Simulation summary

- hydroxylated α-cristobalite SiO$_{2}$(101) (single silanols, 4.9 OH/nm²), band of the skeletal bend at C bonded to O and Ru (mixed with the skeletal bend at Ru bonded to two C and three O; torsion of OH bonded to Si; the lower in wavenumber of 2 such; one mode per cell) at the reacting site after the step O-Ru(C5H5)(CO)2* + H2O → O-Ru(OH)(CO)2* + CpH (earlier: RuCpEt(CO)2 binds at O-H and loses Et as C2H6), 1.6 nm² surface cell: r2SCAN+rVV10 (remark: the product may have lower forms; less sure, as it couples to atoms that were held) contribution of the assigned motion to the band 43 %
- HBr on bare TiO$_{2}$ anatase (001), adsorbed as the whole molecule, 0.78 per square nanometre: r2SCAN+rVV10 (remark: not checked against measurements; the real surface's reconstruction is left out; the surface is metastable, as it has a lower form; at best metastable, as a reacted form is lower in r2SCAN+rVV10; a bond of the surface opens) adsorption energy, negative when adsorption is favourable -0.52 eV
- 3C-carborundum (space group No. 216), $\mathrm{Si_{i}}$ center, 3C polytype, charge +3, spin 1/2, about C3v symmetry, nucleus: C with 4 Si at 1.87 to 1.91 Å, 4.73 Å from the atom with the most spin, mean of 3 alike: r2SCAN on HSE06 geometries (remark: the cell is far too small for this state; in a test radical the isotropic part was over 25% off the all-electron value) A$_{iso}$(¹³C) 22.1 MHz, ¹³C anisotropic hyperfine parameter b (A∥ = a + 2b) 0.04 MHz
- HfO2 (space group Pca21), N on O's site next to Zr on Hf's site, charge 0, spin 1/2, on the O site with 3 Hf at a mean 2.10 Å, about C1 symmetry, nucleus: O with 1 Zr at 2.04 Å and 2 Hf at 2.13 to 2.16 Å, 2.68 Å from the atom with the most spin: DD-PBE0 on HSE06 geometries (remark: the electron may be partly the host's own) ¹⁷O hyperfine coupling (A$_{xx}$ + A$_{yy}$ + A$_{zz}$)/3 -13.1 MHz, axial component of the ¹⁷O hyperfine tensor, (A∥ − A$_{iso}$)/2 -7.25 MHz, oxygen-17 quadrupole coupling constant (QCC) 1.70 MHz, spin density integrated over the atom's Voronoi cell 0.042 electrons
- ZnEt2 adsorbed on bare GaP(110), coverage 0.80 per nm², intact: r2SCAN+rVV10 (remark: this method missed its lab check; at best metastable, as a reacted form is lower in r2SCAN+rVV10) adsorption energy, negative when adsorption is favourable -1.16 eV
- amorphous La2Hf2O7, reaction La-O + HF → La-F + H-O of one molecule with one La-O bond, at one 2.58 Å bond picked as typical, with the attacked La bonded to 9 O, and the leaving O to 2 Hf and 2 La at angles of 92°, 98° and 140° to the bond: r2SCAN+rVV10 (remark: this method missed its lab check on reaction energies; a learned potential made the glass; other bonds change too; the search is unsure in glasses with a metal; the molecule falls apart with no barrier; the attacked bond doesn't fully break) E(product) − E(empty glass) − E(free molecule) -0.84 eV
- Ru(0001)-p(2×2)-O (θ = 1/4, hcp sites), C atom (bonded to 3 H and C, and to Ru of the surface) of intact adsorbed Mo(NtBu)2(NMe2)2, 0.57 nm⁻² coverage: PBEsol ΔSCF on r2SCAN+rVV10 geometries (remark: not checked against measurements) core-level C 1s binding-energy shift (relative to C bonded to 3 H and C in gaseous Mo(NtBu)2(NMe2)2, after adding the adsorbate-free surface's work function) -0.36 eV
- Rh2Si (space group Pnma), Co2Si-type structure, axes b < a < c, in shear on (010) along [001], other stresses relaxed: r2SCAN normal strain ε$_{n}$ across the shear plane at γ = 1.4% 0.0 %, normal strain ε$_{n}$ across the shear plane at γ = 3.5% 0.1 %, normal strain ε$_{n}$ across the shear plane at γ = 7% 0.5 %, normal strain ε$_{n}$ across the shear plane at γ = 10.5% 1.0 %, normal strain ε$_{n}$ across the shear plane at γ = 12.2% 1.1 %, normal strain ε$_{n}$ across the shear plane at γ = 14% 1.0 %